Task: estimate the RPBE result for AlGeSb (space group P3̄m1, #164) (remark: −0.11 eV on another face).
Answer: RPBE ΔΔE_ads (O − CO) -1.05 eV